DFT results

With r2SCAN, we obtain for tantalum zirconium nitride (TaZrN2) (Pmc21, orthorhombic) a D(E) averaged from about 0.2 eV below to about 0.2 eV above E_F of 0.292 states/eV per atom.

With LDA, we obtain for barium thallium arsenide (BaTl2As2) (R-3m, rhombohedral) a D(E) averaged from about 0.2 eV below to about 0.2 eV above E_F of 0.057 states/eV per atom.

With PBEsol, we obtain for the Ca-Zn-Ni compound Ca2ZnNi2 (Immm, orthorhombic) a D(E) averaged from about 0.2 eV below to about 0.2 eV above E_F of 0.515 states/eV per atom.

With WC, we obtain for iridium silicide (IrSi2) (Pnnm, orthorhombic) a D(E) averaged from about 0.2 eV below to about 0.2 eV above E_F of 0.334 states/eV per atom.

Calculations on InAl4N2Sb3 (R3m, rhombohedral) with r2SCAN (remark: doubtful) yield a D(E) averaged from about 0.2 eV below to about 0.2 eV above E_F of 0.158 states/eV per atom.

Calculations on platinum iridium silicide (Pt3IrSi2) (P-4m2, tetragonal) with HSE12s yield a D(E) averaged from about 0.2 eV below to about 0.2 eV above E_F of 0.114 states/eV per atom.

With HISS, we obtain for T′-lanthanum copper oxide (I4/mmm, tetragonal) (-0.75% (100) biaxial strain) a D(E) averaged from about 0.2 eV below to about 0.2 eV above E_F of 0.082 states/eV per atom, a total energy per atom referenced to zero strain of 1.128 meV per atom and a direction-averaged in-plane stress σ_ip (positive for tension) of -1.708 GPa.

Calculations on magnesium zirconium copper germanide (Mg2ZrCu4Ge) (P4/mmm, tetragonal) with HSE06 yield a D(E) averaged from about 0.2 eV below to about 0.2 eV above E_F of 0.301 states/eV per atom.

Calculations on titanium platinum germanide (TiPtGe) (P-62m, hexagonal) with HSE06 yield a D(E) averaged from about 0.2 eV below to about 0.2 eV above E_F of 0.380 states/eV per atom.

Calculations on the Ti-Os-Tl compound TiOsTl2 (F-43m, cubic) with LDA yield a D(E) averaged from about 0.2 eV below to about 0.2 eV above E_F of 0.832 states/eV per atom and an average Fermi velocity of 2.864 10⁵ m/s.

With WC, we obtain for the Ti-Mo-Ru compound Ti3MoRu2 (Cmmm, orthorhombic) a D(E) averaged from about 0.2 eV below to about 0.2 eV above E_F of 0.771 states/eV per atom.

Calculations on the Mg-La-Al compound MgLa2Al (Fm-3m, cubic) with LDA yield a D(E) averaged from about 0.2 eV below to about 0.2 eV above E_F of 0.809 states/eV per atom, an average Fermi velocity of 3.098 10⁵ m/s, an isotropic shear modulus μ (Hill approximation) of 27.23 GPa, a VRH Young's modulus of 68.51 GPa, a single-crystal elastic constant C11 of 63.94 GPa and a single-crystal elastic constant C12 of 38.73 GPa.